First-principles data

cesium platinum iodide Cs₂PtI₄ in P4/mmm / r2SCAN+rVV10 / mean atomic volume 49 Å³/atom
lithium silver oxide LiAgO₂ in P2₁/m / r2SCAN+rVV10 / bulk modulus 66 GPa
lanthanum nickel chromium oxide La₂NiCrO₆ in P2₁/c / r²SCAN / mean atomic volume 12 Å³/atom
ScLiAs₂O₇ in C2 / HSE / computed band gap 5.9 eV
Ni2Ir3Be in P4/mmm / r²SCAN / bulk modulus 279 GPa
CsTlF3 in Fm-3m / r²SCAN / bulk modulus 36 GPa
strontium platinum silicide SrPt₂Si₂ in P4/nmm / GGA-PBE / enthalpy of formation -0.9 eV atom⁻¹
potassium silver arsenide K₅AgAs₂ in P6₃/mmc / r2SCAN+rVV10 / density 2.77 g cm⁻³ / signed distance to the hull of all other phases (positive above) 7 meV/atom / cohesive energy Ec 2.21 eV atom⁻¹
PaIr₂ intermetallic in Fd3̄m / r²SCAN / enthalpy of formation -0.8 eV atom⁻¹
CrNaOF₂ in C2/c / r²SCAN / enthalpy of formation -2.7 eV atom⁻¹
cesium copper oxide Cs₄CuO₄ in P4̄2₁c / r²SCAN / enthalpy of formation -1.0 eV atom⁻¹
strontium copper hydride SrCuH₃ in Pm3̄m / r²SCAN / density 4.89 g cm⁻³ / cohesive energy Ec 2.91 eV atom⁻¹ / D(EF) 0.05 per eV per atom